* clean Ru(0001) compared with amorphous SiO2 with an OH density of 4.1 nm⁻², initial uptake of tricarbonyl(trimethylenemethane)ruthenium after the inhibitor pentanenitrile (100 Pa; a layer with a one-molecule gap in each cell wherever it stays), precursor at 10 Pa: transition-state theory on r²SCAN+rVV10 (no better than guessing on published processes) (remark: this method missed its lab check on sticking probabilities; first steps on ideal surfaces, not a film's selectivity; one patch of a glass that a learned potential made; the reference surface relaxed to a lower form; the slab has a lower form; this approach missed its lab check on selectivity; uptake on Ru(0001) may be too high) log10 uptake rate on Ru(0001) minus log10 uptake rate on SiO2 at 150 °C 7.6